First-principles data

Calculations on 4H-zinc(II) sulfide (starting from P63mc structure 2) with revPBE (remark: doubtful: it includes the strain energy of another functional's geometry) yield a formation enthalpy of -0.77 eV/atom. When ZnS (zincblende, F-43m) is measured, the formation enthalpy is -206 kJ/mol (298.15 K).
Calculations on TaZrS4 [P2/m, #10] with optB86b-vdW (remark: doubtful: it includes the strain energy of another functional's geometry) yield a formation enthalpy of -1.44 eV/atom.
With DFT (LDA), we obtain for ordered HgS0.2Te0.8 [R3m, #160] a formation enthalpy of -0.14 eV/atom.
Calculations on ordered ZnS0.1Se0.8Te0.1 [Cm, #8] with DFT-PBEsol yield a formation enthalpy of -0.64 eV/atom.
Calculations on Ca3SnNb2O9 [P-3m1, #164] with SevenNet-l3i5 (machine-learned potential) yield a formation enthalpy of -2.45 eV/atom.
Calculations on TiMoSi4 [P21/m, #11] with PET-MAD-S 1.6 (machine-learned potential) yield a formation enthalpy of -0.36 eV/atom.
With DFT (LDA), we obtain for ordered Hf0.5Ti0.5WSi2 [Pm, #6] (remark: doubtful: it includes the strain energy of another functional's geometry) a formation enthalpy of -0.45 eV/atom.
With PET-OMat-S (machine-learned potential), we obtain for TaSiC2 [P3m1] a formation enthalpy of 0.02 eV/atom.
With DFT-PBEsol, we obtain for Hg2ZnTe3 [I-4m2, #119] a formation enthalpy of -0.22 eV/atom.
With r²SCAN+rVV10, we obtain for Co7GeSi [P3m1, #156] (remark: doubtful: it includes the strain energy of another functional's geometry) a formation enthalpy of -0.13 eV/atom.
Calculations on VWO5 [I4mm, #107] with DFT-r2SCAN (remark: doubtful: it includes the strain energy of another functional's geometry) yield a formation enthalpy of -2.25 eV/atom.
Calculations on BaBeS4 [P21/c, #14] with PET-MAD-S 1.6 (machine-learned potential) yield a formation enthalpy of -0.93 eV/atom.